When gaseous WS (name: tungsten monosulfide) is calculated with ωB97M-V without VV10//ωB97X-D3(BJ) (remark: a ground state's spin is unsure), the dipole moment is 2.26 D. When gaseous [InMe2Br]2 is calculated with PBE0-D3(BJ), the dipole moment is 0.00 D, the E(HOMO) is -7.36 eV, the calculated E_LUMO − E_HOMO is 6.61 eV, the ZPE is 379.7 kJ mol⁻¹, the entropy at 298 K and standard pressure is 579 J/(mol K) and the wavenumber of the strongest IR-active mode in the harmonic approximation is 749 cm^-1. When gaseous Mo(SiH3)F4 is calculated with ωB97X-D3(BJ), the dipole moment is 1.79 D. We ran scalar-relativistic r²SCAN on the zinc–bromine neutral-atom pair in isolation (most stable electronic state found, plus sign indicates excess positive charge on the Br side) and found that its dipole moment at R = 0.25 Å is 5.54 D, its dipole moment at R = 0.3 Å is 2.73 D, its dipole moment at R = 0.35 Å is 2.64 D, its dipole moment at R = 0.4 Å is 2.39 D, its dipole moment at R = 0.45 Å is 3.39 D and its dipole moment at R = 0.5 Å is 1.73 D. When gaseous AlH2Cp is calculated with ωB97X-D3(BJ), the dipole moment is 1.88 D. When gaseous RuF6 (name: ruthenium hexafluoride) is calculated with ωB97M-V without VV10//ωB97X-D3(BJ), the dipole moment is 0.00 D. We ran PBE0-D3(BJ) on gaseous Ni(CH2CHCH2)2 and found that its electric dipole moment is 0.01 D, its HOMO energy (E_HOMO) is -6.37 eV, its calculated frontier orbital energy gap is 6.18 eV, its zero-point energy is 371.0 kJ mol⁻¹ and its entropy S°(T) at T = 298 K is 355 J/(mol K). We ran rev-vdW-DF2 on gaseous Ti(C9H15N2)(C5H4tBu)Cl2 (C9H15N2 has SMILES CC(C)c1cc(C(C)C)[n-]n1) (from the crystal with space group C2/c, 4 formula units per primitive cell) and found that its dipole moment is 4.37 D, its average Ti–Cl bond length is 2.276 Å, its average Ti–N bond length is 2.031 Å and its average Ti–C bond length is 2.379 Å. We ran scalar-relativistic r²SCAN on the germanium–zirconium neutral-atom pair in isolation (most stable electronic state found, plus sign indicates excess positive charge on the Zr side) and found that its dipole moment at R = 0.3 Å is -0.50 D, its dipole moment at R = 0.35 Å is -2.27 D, its dipole moment at R = 0.4 Å is 3.26 D, its dipole moment at R = 0.45 Å is 3.28 D, its dipole moment at R = 0.5 Å is 2.72 D and its dipole moment at R = 0.6 Å is 3.48 D. When the rubidium–tantalum neutral-atom pair in isolation (most stable electronic state found, plus sign indicates excess positive charge on the Ta side) is calculated with scalar-relativistic r²SCAN, the dipole moment at R = 2.4 Å is -6.49 D, the dipole moment at R = 2.6 Å is -6.74 D and the dipole moment at R = 2.8 Å is -7.12 D. When gaseous Ir(cod) (name: (1,5-cyclooctadiene)iridium) is calculated with ωB97M-V without VV10//ωB97X-D3(BJ), the dipole moment is 0.11 D. When gaseous [InEt3]2 is calculated with PBE0-D3(BJ), the dipole moment is 0.11 D, the E(HOMO) is -6.33 eV, the calculated E_LUMO − E_HOMO is 5.92 eV, the ZPE is 1017.8 kJ mol⁻¹, the entropy at 298 K and standard pressure is 707 J/(mol K) and the wavenumber of the strongest IR-active mode in the harmonic approximation is 3026 cm^-1.